With PBEsol ΔSCF on r2SCAN+rVV10 geometries, we obtain for a surface Mg atom (bonded to 4 O, and to F of the adsorbate; 0.1 Å below the adsorbate-free surface's top heavy atom) beside reacted hexafluorobutadiene (split into C4F5 (on Mg and O) and F (on Mg)) on bare, unpassivated (100) MgO (adsorption density 0.71 nm⁻²) (remark: its lab check passed, but had no case like this; its calibration, in a metal, may not carry over; other products may be lower) a core-level Mg 2p3/2 binding energy (from the vacuum level of the adsorbate-free surface, calibrated to one measured line) of 54.19 eV.